Computed values

Calculations on Mg₂SiSe₄ [I4̄, tetragonal] with AFQMC on cohesion (with the RPA's size correction) yield a cohesive energy from auxiliary-field quantum Monte Carlo of 3.67 eV atom⁻¹ and a fraction of the cohesive energy due to electron correlation of 37 %.
With AFQMC on cohesion (with the RPA's size correction), we obtain for AgScS2 [I41md] a cohesive energy from auxiliary-field quantum Monte Carlo of 4.56 eV atom⁻¹ and a fraction of the cohesive energy due to electron correlation of 37 %.
Calculations on BaCuTeF [P4/nmm, tetragonal] with AFQMC on cohesion (with the RPA's size correction) yield a cohesive energy from auxiliary-field quantum Monte Carlo of 4.31 eV atom⁻¹ and a fraction of the cohesive energy due to electron correlation of 35 %.
With AFQMC on cohesion (with the RPA's size correction), we obtain for AgAsO₃ [R3̄, rhombohedral] a cohesive energy from auxiliary-field quantum Monte Carlo of 3.88 eV atom⁻¹ and a fraction of the cohesive energy due to electron correlation of 59 %.
Calculations on ordered Cd₀.₂₅Zn₀.₇₅O [I4̄2m, tetragonal] with AFQMC on cohesion (with the RPA's size correction) yield a cohesive energy from auxiliary-field quantum Monte Carlo of 3.59 eV atom⁻¹ and a fraction of the cohesive energy due to electron correlation of 43 %.
Calculations on Y₂Zr₂O₇ (yttrium zirconate) [P1, triclinic] with AFQMC on cohesion (with the RPA's size correction) yield a cohesive energy from auxiliary-field quantum Monte Carlo of 7.47 eV atom⁻¹ and a fraction of the cohesive energy due to electron correlation of 30 %.
With AFQMC on cohesion (with the RPA's size correction), we obtain for RaTe₃ [P4bm, tetragonal] a cohesive energy from auxiliary-field quantum Monte Carlo of 3.16 eV atom⁻¹ and a fraction of the cohesive energy due to electron correlation of 59 %.
With AFQMC on cohesion (with the RPA's size correction), we obtain for AgCu₂AsS₄ [I4̄2m, tetragonal] a cohesive energy from auxiliary-field quantum Monte Carlo of 3.42 eV atom⁻¹ and a fraction of the cohesive energy due to electron correlation of 59 %.
With AFQMC on cohesion (with the RPA's size correction), we obtain for CaZn₃O₄ [Cm, monoclinic] a cohesive energy from auxiliary-field quantum Monte Carlo of 4.10 eV atom⁻¹ and a fraction of the cohesive energy due to electron correlation of 38 %.
With AFQMC on cohesion (with the RPA's size correction), we obtain for ZnSnN2 [Pmc21] a cohesive energy from auxiliary-field quantum Monte Carlo of 3.75 eV atom⁻¹ and a fraction of the cohesive energy due to electron correlation of 57 %.
With AFQMC on cohesion (with the RPA's size correction), we obtain for LiBe4P3 [Cmcm] a cohesive energy from auxiliary-field quantum Monte Carlo of 3.74 eV atom⁻¹ and a fraction of the cohesive energy due to electron correlation of 36 %.
With AFQMC on cohesion (with the RPA's size correction), we obtain for ordered Rb₀.₅Li₀.₅O [C2/m, monoclinic] a cohesive energy from auxiliary-field quantum Monte Carlo of 3.37 eV atom⁻¹ and a fraction of the cohesive energy due to electron correlation of 51 %.
With AFQMC on cohesion (with the RPA's size correction), we obtain for NaLiMgS₂ [P3m1, trigonal] a cohesive energy from auxiliary-field quantum Monte Carlo of 3.62 eV atom⁻¹ and a fraction of the cohesive energy due to electron correlation of 29 %.
With AFQMC on cohesion (with the RPA's size correction), we obtain for Al2ZrO5 [P-1] a cohesive energy from auxiliary-field quantum Monte Carlo of 6.81 eV atom⁻¹ and a fraction of the cohesive energy due to electron correlation of 29 %.
With AFQMC on cohesion (with the RPA's size correction), we obtain for Li3CaCuTe3 [R3m] a cohesive energy from auxiliary-field quantum Monte Carlo of 3.28 eV atom⁻¹ and a fraction of the cohesive energy due to electron correlation of 34 %.
Calculations on anti-Ruddlesden-Popper Ba4Sb2O [I4/mmm] with AFQMC on cohesion (with the RPA's size correction) yield a cohesive energy from auxiliary-field quantum Monte Carlo of 4.00 eV atom⁻¹ and a fraction of the cohesive energy due to electron correlation of 40 %.
Calculations on YAlO₃ (yttrium orthoaluminate) [Imma, orthorhombic] with AFQMC on cohesion (with the RPA's size correction) yield a cohesive energy from auxiliary-field quantum Monte Carlo of 6.90 eV atom⁻¹ and a fraction of the cohesive energy due to electron correlation of 29 %.
Calculations on BeGeN2 [Pna21] with AFQMC on cohesion (with the RPA's size correction) yield a cohesive energy from auxiliary-field quantum Monte Carlo of 5.11 eV atom⁻¹ and a fraction of the cohesive energy due to electron correlation of 40 %.
With AFQMC on cohesion (with the RPA's size correction), we obtain for CuBS₂ [Pmc2₁, orthorhombic] a cohesive energy from auxiliary-field quantum Monte Carlo of 4.37 eV atom⁻¹ and a fraction of the cohesive energy due to electron correlation of 44 %.
Calculations on LiBeAlO₃ [R3m, rhombohedral] with AFQMC on cohesion (with the RPA's size correction) yield a cohesive energy from auxiliary-field quantum Monte Carlo of 5.83 eV atom⁻¹ and a fraction of the cohesive energy due to electron correlation of 28 %.
With AFQMC on cohesion (with the RPA's size correction), we obtain for ZnBeWMoN₄ [R3m, rhombohedral] a cohesive energy from auxiliary-field quantum Monte Carlo of 5.61 eV atom⁻¹ and a fraction of the cohesive energy due to electron correlation of 63 %.
With AFQMC on cohesion (with the RPA's size correction), we obtain for NaLiHgO₂ [P4/nmm, tetragonal] a cohesive energy from auxiliary-field quantum Monte Carlo of 3.08 eV atom⁻¹ and a fraction of the cohesive energy due to electron correlation of 50 %.
With AFQMC on cohesion (with the RPA's size correction), we obtain for NaLiSrS2 [P3m1] a cohesive energy from auxiliary-field quantum Monte Carlo of 3.85 eV atom⁻¹ and a fraction of the cohesive energy due to electron correlation of 29 %.
Calculations on Be4SiO3N2 [Cmc21] with AFQMC on cohesion (with the RPA's size correction) yield a cohesive energy from auxiliary-field quantum Monte Carlo of 6.04 eV atom⁻¹ and a fraction of the cohesive energy due to electron correlation of 28 %.
Calculations on Li₄SeO₅ [I4/m, tetragonal] with AFQMC on cohesion (with the RPA's size correction) yield a cohesive energy from auxiliary-field quantum Monte Carlo of 3.98 eV atom⁻¹ and a fraction of the cohesive energy due to electron correlation of 47 %.
With AFQMC on cohesion (with the RPA's size correction), we obtain for SrY₂S₄ [C2/m, monoclinic] a cohesive energy from auxiliary-field quantum Monte Carlo of 5.66 eV atom⁻¹ and a fraction of the cohesive energy due to electron correlation of 26 %.
With AFQMC on cohesion (with the RPA's size correction), we obtain for LiBe₄N₃ [Cmcm, orthorhombic] a cohesive energy from auxiliary-field quantum Monte Carlo of 4.81 eV atom⁻¹ and a fraction of the cohesive energy due to electron correlation of 31 %.
Calculations on Ca₃As₂ (calcium arsenide) [R3̄c, rhombohedral] with AFQMC on cohesion (with the RPA's size correction) yield a cohesive energy from auxiliary-field quantum Monte Carlo of 3.53 eV atom⁻¹ and a fraction of the cohesive energy due to electron correlation of 37 %.
Calculations on BeB2O4 [Pc] with AFQMC on cohesion (with the RPA's size correction) yield a cohesive energy from auxiliary-field quantum Monte Carlo of 6.53 eV atom⁻¹ and a fraction of the cohesive energy due to electron correlation of 27 %.
Calculations on ZnBe(SeO₄)₂ [P4̄, tetragonal] with AFQMC on cohesion (with the RPA's size correction) yield a cohesive energy from auxiliary-field quantum Monte Carlo of 3.92 eV atom⁻¹ and a fraction of the cohesive energy due to electron correlation of 51 %.
Calculations on LiY₂O₂N [R3m, rhombohedral] with AFQMC on cohesion (with the RPA's size correction) yield a cohesive energy from auxiliary-field quantum Monte Carlo of 6.18 eV atom⁻¹ and a fraction of the cohesive energy due to electron correlation of 33 %.
With AFQMC on cohesion (with the RPA's size correction), we obtain for MoAgAsS [R3m, rhombohedral] a cohesive energy from auxiliary-field quantum Monte Carlo of 4.33 eV atom⁻¹ and a fraction of the cohesive energy due to electron correlation of 83 %.